Computed values

1. gaseous TiCl2(NH3), name: amminedichlorotitanium: r²SCAN-D4//ωB97X-D3(BJ) (remark: the singlet is spin-contaminated, so the true gap is probably about twice this) electronic energy of the singlet state with respect to the triplet state 0.33 eV
2. gaseous ZrEt⁻, triplet, anion of: ethylzirconium: ωB97M-V//ωB97X-D3(BJ) (remark: the singlet is spin-contaminated, so the true gap is probably about twice this) electronic energy of the singlet state with respect to the triplet state 0.28 eV
3. gaseous TiH3⁻, triplet, anion of: titanium trihydride: B2GP-PLYP-D3(BJ)//ωB97X-D3(BJ) (remark: the singlet is spin-contaminated, so the true gap is probably about twice this) electronic energy of the singlet state with respect to the triplet state 0.33 eV
4. gaseous TiMeCl2⁻, triplet, anion of: dichloro(methyl)titanium: PBE0-D3(BJ)//ωB97X-D3(BJ) (remark: the singlet is spin-contaminated, so the true gap is probably about twice this) electronic energy of the singlet state with respect to the triplet state 0.27 eV
5. gaseous IrCp(CNMe), name: (cyclopentadienyl)(methyl isocyanide)iridium: PBE0-D3(BJ)//ωB97X-D3(BJ) (remark: a ground state's spin is unsure) electronic energy of the singlet state with respect to the triplet state 0.07 eV
6. gaseous MoF2(OH)⁺, triplet, cation of: difluoro(hydroxo)molybdenum: PBE0-D3(BJ)//ωB97X-D3(BJ) (remark: the singlet is spin-contaminated, so the true gap is probably about twice this) electronic energy of the singlet state with respect to the triplet state 0.31 eV
7. gaseous IrFCl3⁻, triplet, anion of: trichlorofluoroiridium: B2GP-PLYP-D3(BJ)//ωB97X-D3(BJ) (remark: the singlet is spin-contaminated, so the true gap is probably about twice this) electronic energy of the singlet state with respect to the triplet state 0.32 eV
8. gaseous RuH2Cl2, name: dichlorodihydridoruthenium: B2GP-PLYP-D3(BJ)//ωB97X-D3(BJ) (remark: the singlet is spin-contaminated, so the true gap is probably about twice this) electronic energy of the singlet state with respect to the triplet state 0.34 eV
9. gaseous W(O)H⁺, triplet, cation of: hydridooxotungsten: PBE0-D3(BJ)//ωB97X-D3(BJ) (remark: the singlet is spin-contaminated, so the true gap is probably about twice this) electronic energy of the singlet state with respect to the triplet state 0.40 eV
10. gaseous Si(NHtBu)⁻, triplet, anion of: (tert-butylamido)silicon: B2GP-PLYP-D3(BJ)//ωB97X-D3(BJ) (remark: the singlet is spin-contaminated, so the true gap may differ much; a ground state's spin is unsure; the ion is at best metastable) electronic energy of the singlet state with respect to the triplet state 0.08 eV
11. gaseous FeH(CO)3⁺, triplet, cation of: tricarbonylhydridoiron: r²SCAN-D4//ωB97X-D3(BJ) (remark: the singlet is spin-contaminated, so the true gap is probably about twice this) electronic energy of the singlet state with respect to the triplet state 0.31 eV
12. gaseous HfEt⁻, triplet, anion of: ethylhafnium: r²SCAN-D4//ωB97X-D3(BJ) (remark: the singlet is spin-contaminated, so the true gap is probably about twice this; more diffuse functions might bind the anion more; the ion is at best metastable) electronic energy of the singlet state with respect to the triplet state 0.06 eV